Simulation summary

With PET-MAD-S 1.6 (machine-learned potential), we obtain for ScGaAl2N4 (Pm) (remark: without LO-TO splitting) a highest zone-center phonon frequency of 776 cm-1.
Calculations on orthorhombic Ru2Cu2Zn3Cd (Fmmm) (-1% biaxial strain in the (001) plane) with DFT-r2SCAN (remark: without LO-TO splitting) yield a highest zone-center phonon frequency of 291 cm-1.
With r2SCAN+rVV10, we obtain for monoclinic Zr4S5Se3 (Pm) (remark: without LO-TO splitting) a highest zone-center phonon frequency of 333 cm-1.
Calculations on trigonal AcHgO6I (P312) (+1.5% biaxial strain in the (0001) plane) with DFT-PBEsol (remark: without LO-TO splitting) yield a highest zone-center phonon frequency of 676 cm-1.